{"compound": "monoclinic zirconia", "space_group": "#14", "system": "Si_Zr-Cl_O complex, charge 0, spin 1/2, on the O site with 3 Zr at a mean 2.09 Å, about C1 symmetry, nucleus: Zr with 7 O at 2.05 to 2.32 Å, 5.65 Å from the atom with the most spin", "method": "hybrid DFT (HSE06)", "remark": "hardly checked against measurements for such a metal; this charge is never the stable one; much of the isotropic part may be the PAW potential's error; the isotropic part is numerically unsure by about 3 MHz; the orbital term is left out, and may be large; the isotropic part lacks core polarization", "smallest-magnitude principal value of the ⁹¹Zr hyperfine tensor [MHz]": -5.76, "⁹¹Zr principal hyperfine coupling constant of intermediate magnitude [MHz]": -6.79, "⁹¹Zr principal hyperfine coupling constant of largest magnitude [MHz]": -7.23}